First-principles data

- yttrium platinum boride YPt2B [P6222, No. 180]: r²SCAN mean atomic volume 16.3 Å3/atom
- Pb3TeSe2 [P-3m1, No. 164]: r²SCAN+rVV10 lowest optical phonon frequency 38 cm-1, wavenumber of the highest vibrational mode at the Brillouin zone center with TO–LO splitting 146 cm-1
- osmium aluminum silicide Os4AlSi3 [Im-3m, No. 229]: r²SCAN formation enthalpy -0.40 eV/atom
- uranium technetium carbide UTc3C [Pm-3m, No. 221]: r²SCAN shear modulus 123 GPa, Young's modulus E 319 GPa
- potassium sodium sulfide KNa2S [P-3m1, No. 164]: GGA-PBEsol square-wire resistivity ρ (w = 8 nm, T = 300 K) 35.0 uOhm cm
- KBa2SbO [P4/mmm]: PBEsol, at 300 K with vibrations V(300 K) from PBEsol including phonons 30.26 Å3/atom
- Sr8Al12O21Te2 [Pm, No. 6]: r²SCAN ion-clamped dielectric constant (r²SCAN) 3.30
- LaCu2Ga2 intermetallic [I4/mmm, No. 139]: GGA-PBEsol magnetic moment 0.00 Bohr magnetons per atom